Computed values

Q: What does LDA give for In2GaAlN4 (space group P21)?
A: The theoretical largest gap near EF is 0.825 eV and the theoretical E_LUMO − E_HOMO is 0.825 eV.

Task: estimate the HSE06 result for a (010)-oriented surface of Hg3S2Se (space group Cm) (6.3 Å slab).
Answer: theoretical band gap 1.63 eV